First-principles data

Within DFT (PBEsol), substitutional Sc on the Nb site (site 1 of 2) in Nb₃W₃C₅ (space group Cm) (16.7% Sc doping) is found to have a N(E) within ~0.4 eV of EF of 0.362 states/eV per atom. Within PBEsol+D3, Al₈As₇Bi (space group Pmm2) is found to have a calculated largest gap near EF of 0.527 eV and a calculated E_LUMO − E_HOMO of 0.527 eV.